DFT results

With HSE06 ΔSCF on r2SCAN+rVV10 geometries, we obtain for a Cl atom (in Cl2OW; bonded to W; one of 2 alike) of reacted WOCl4 (split into Cl2OW (on Si) and 2 × Cl (on Si)) on bare Si(100), with buckled dimers (p(2×2)) (coverage 0.85 per nm²) (remark: not checked against measurements; other products may be lower; less sure, as electrons probably drifted into a level that the hole pulls down) a core-level Cl 2p3/2 binding-energy shift (relative to Cl bonded to W in gaseous WOCl4) of -1.71 eV.
Calculations on a Cl atom (bonded to 3 Cu of the surface; one of 2 alike) of reacted CCl4 (split into CCl2 (on Cu) and 2 × Cl (on Cu)) on Cu(111) (clean surface) (adsorbate coverage of 1.14 per nm²) with RPBE ΔSCF on r2SCAN+rVV10 geometries (remark: not checked against measurements; other products may be lower) yield a core-level Cl 2p3/2 binding-energy shift (relative to Cl bonded to C in gaseous CCl4, after adding the adsorbate-free surface's work function) of -3.78 eV.